| formula | symmetry | case | functional | remark | result | experiment |
|---|---|---|---|---|---|---|
| Ga5P2As3 | I-4m2 | neutral Ga vacancy (next to 4 P), 30-atom cell, from the pure elements | PBE | - | defect formation energy 4.12 eV | - |
| H₂FeO₂ | #164 | - | rev-vdW-DF2 | - | a 3.170 Å; unit-cell parameter c 4.613 Å; volumetric mass density 3.716 g/cm^3; avg. NN distance r_NN 1.209 Å; average interlayer spacing 4.613 Å | a = 3.258, c = 4.605 Å (hexagonal), density = 3.4 g/cm³ (hexagonal, 298 K) |
| Hf₃C₂N | #71 | - | PET-OMat-S (machine-learned potential) | - | bulk elastic modulus 247 GPa | - |
| Mo₆PtAl | #200 | - | PBEsol | - | a 4.943 Å | - |
| Al2SbAs | P-4m2 | - | r²SCAN | - | theoretical widest band gap in the vicinity of the Fermi level 1.078 eV; theoretical E_LUMO − E_HOMO 1.078 eV | - |
| MgSc₇ | #187 | neutral H at an interstitial site (Hᵢ), 24-atom cell | r²SCAN | - | maximum displacement of a host atom from its unrelaxed position 0.022 Å | - |
| TiMoN₂ | #25 | neutral Mo-on-Ti antisite defect (MoTi), 32-atom cell | PBEsol | - | density of electronic states g(E) within roughly 0.4 eV on either side of the Fermi level 0.195 states/eV per atom | - |
| Mg4CdO5 | R-3m | neutral O vacancy (site 1 of 3), 40-atom cell | PBE | doubtful | total spin magnetic moment of the cell 0.115 μB; maximum spin magnetic moment on a single atom 0.005 μB | - |